First-principles data

- Ru2Mo2Si3Ge (P4mm): PET-OMat-S (machine-learned potential) wavenumber of the lowest-lying optical phonon at the Brillouin zone centre (negative if imaginary) 58.10 cm⁻¹
- AlMg3Pd4 (I4/mmm): GGA-PBEsol wavenumber of the lowest-lying optical phonon at the Brillouin zone centre (negative if imaginary) 104.6 cm⁻¹
- MnRu2Ti (P4/mmm): MACE-MPA-0 (machine-learned potential) wavenumber of the lowest-lying optical phonon at the Brillouin zone centre (negative if imaginary) 146.0 cm⁻¹
- Ni7Pd9 (I4/mmm): MACE-MPA-0 (machine-learned potential) wavenumber of the lowest-lying optical phonon at the Brillouin zone centre (negative if imaginary) 67.43 cm⁻¹
- HfS7SeSn3 (R3m): MACE-MPA-0 (machine-learned potential) wavenumber of the lowest-lying optical phonon at the Brillouin zone centre (negative if imaginary) 51.46 cm⁻¹
- Al5AsN3P (Imm2): PET-MAD-S 1.6 (machine-learned potential) wavenumber of the lowest-lying optical phonon at the Brillouin zone centre (negative if imaginary) 90.66 cm⁻¹
- C5Si3TaW (P3m1): PET-OMat-S (machine-learned potential) wavenumber of the lowest-lying optical phonon at the Brillouin zone centre (negative if imaginary) 44.78 cm⁻¹
- S8TaW3 (P-6m2): GFN1-xTB (tight binding) wavenumber of the lowest-lying optical phonon at the Brillouin zone centre (negative if imaginary) 11.58 cm⁻¹
- S2ScTl (R-3m): HSE wavenumber of the lowest-lying optical phonon at the Brillouin zone centre (negative if imaginary) 50.13 cm⁻¹
- CrSi2 (P4/mmm): r²SCAN (remark: not the ground state) wavenumber of the lowest-lying optical phonon at the Brillouin zone centre (negative if imaginary) 212.0 cm⁻¹
- BiAuF6 (Fm-3m): SevenNet-l3i5 (machine-learned potential) wavenumber of the lowest-lying optical phonon at the Brillouin zone centre (negative if imaginary) -39.43 cm⁻¹
- C4CrSiTi2 (P3m1): PET-OMat-S (machine-learned potential) wavenumber of the lowest-lying optical phonon at the Brillouin zone centre (negative if imaginary) 107.9 cm⁻¹
- MgSSeSn, sheet, +1.5% biaxial strain in its plane: GGA-PBEsol wavenumber of the lowest-lying optical phonon at the Brillouin zone centre (negative if imaginary) 31.14 cm⁻¹
- Zr4P (Pm-3m): PET-OMat-S (machine-learned potential) wavenumber of the lowest-lying optical phonon at the Brillouin zone centre (negative if imaginary) -47.10 cm⁻¹
- carbon dioxide (P42/mnm): SevenNet-0+D3(BJ) (machine-learned potential) wavenumber of the lowest-lying optical phonon at the Brillouin zone centre (negative if imaginary) 107.3 cm⁻¹
- In3Ti5 (Cmmm): r²SCAN wavenumber of the lowest-lying optical phonon at the Brillouin zone centre (negative if imaginary) 91.07 cm⁻¹
- Ba2Sb2Sr (P-3m1): GGA-PBEsol wavenumber of the lowest-lying optical phonon at the Brillouin zone centre (negative if imaginary) 58.94 cm⁻¹
- ordered Sn0.5Si0.5Pb3 (Amm2): GGA-PBEsol wavenumber of the lowest-lying optical phonon at the Brillouin zone centre (negative if imaginary) 13.76 cm⁻¹
- LiNOZr (Pmmn): PET-OMAD-S (machine-learned potential) wavenumber of the lowest-lying optical phonon at the Brillouin zone centre (negative if imaginary) 124.1 cm⁻¹
- MoNi3 (Pm-3n): HSE wavenumber of the lowest-lying optical phonon at the Brillouin zone centre (negative if imaginary) 128.2 cm⁻¹
- Ir3Sn4 (R-3m): MACE-MPA-0 (machine-learned potential) wavenumber of the lowest-lying optical phonon at the Brillouin zone centre (negative if imaginary) 67.09 cm⁻¹
- wurtzite lithium chloride: LDA wavenumber of the lowest-lying optical phonon at the Brillouin zone centre (negative if imaginary) 70.17 cm⁻¹, average ε_∞ 2.632, directionally averaged long-wavelength refractive index 1.622, Δn (n_e − n_o) 0.012; vs measured: LiCl (Fm-3m): electronic permittivity = 2.79 (low temperature); LiCl (NaCl type, Fm-3m): refractive index = 1.662 (at 589 nm, 291 K)
- ordered Ga0.2Al0.8P0.2As0.8 (Imm2): GGA-PBEsol wavenumber of the lowest-lying optical phonon at the Brillouin zone centre (negative if imaginary) 65.04 cm⁻¹
- ordered K0.5Na0.5TaO3 (Amm2): MACE-MPA-0 (machine-learned potential) wavenumber of the lowest-lying optical phonon at the Brillouin zone centre (negative if imaginary) -26.57 cm⁻¹